First-principles data

CCSD(T)//ωB97X-D3(BJ) predicts that the gas-phase dissociative ionization e⁻ + GeMe3(NMe2) → GeMe2(NMe2) + CH3⁺ + 2 e⁻ (remark: not checked against measurements) has a 0 K thermochemical threshold energy of 13.14 eV.
optB86b-vdW predicts that a SnSSe (Se-Sn-S from the bottom) on HfSe₂ bilayer midway between AbC AbC and AbC BcA stacking (stacking listed bottom to top, anions in uppercase, layers strained to a common in-plane lattice constant) (remark: not checked against measurements) has a potential step (top vacuum minus bottom vacuum) of -360.0 mV.